First-principles data

Calculations on Co at the Σ9 (221)[1-10] symmetric tilt grain boundary in fcc Ir (one solute atom per 0.89 nm²) with DFT (PBEsol) (remark: the same calculation in r2SCAN missed its lab check) yield a ΔE_seg for the most stable segregation site, bulk Ir substitutional reference (negative = attractive) of -0.04 eV.